Computed values

Within a fit to the RPA's screening (on r2SCAN's bands), LuSeBr [Pmmn, No. 59] is found to have a range-separation parameter of 1.23 Å⁻¹. Pb₂YF₇ [C2/c, No. 15] was studied in a fit to the RPA's screening (on r2SCAN's bands), where its range-separation parameter equals 1.37 Å⁻¹. Within a fit to the RPA's screening (on r2SCAN's bands), CaO2 [Immm] is found to have a range-separation parameter of 1.46 Å⁻¹. Within a fit to the RPA's screening (on r2SCAN's bands), sphalerite (ZnS) is found to have a range-separation parameter of 1.28 Å⁻¹. Ni2In-type Rb₂S was studied in a fit to the RPA's screening (on r2SCAN's bands), where its range-separation parameter equals 1.21 Å⁻¹.